{"compound": "wurtzite AlN", "space_group": "P63mc", "system": "vacancy of N next to interstitial H, charge +1, spin 1/2, about C1 symmetry, nucleus: Al with 3 N at 1.85 to 1.89 Å, with the most spin", "method": "DFT-HSE06", "remark": "this charge is never the stable one; the isotropic part lacks core polarization", "principal ²⁷Al hyperfine value (smallest in size) [MHz]": 216, "principal ²⁷Al hyperfine value (middle in size) [MHz]": 218, "principal ²⁷Al hyperfine value (largest in size) [MHz]": 285}
{"compound": "α-Al2O3", "space_group": "R-3c", "system": "interstitial O next to interstitial O, charge +2, spin 1, about C1 symmetry, nucleus: Al with 6 O at 1.83 to 2.00 Å, 1.86 Å from the atom with the most spin", "method": "DFT-HSE06", "remark": "the isotropic part lacks core polarization", "principal ²⁷Al hyperfine value (smallest in size) [MHz]": -8.42, "principal ²⁷Al hyperfine value (middle in size) [MHz]": -10.2, "principal ²⁷Al hyperfine value (largest in size) [MHz]": -10.6}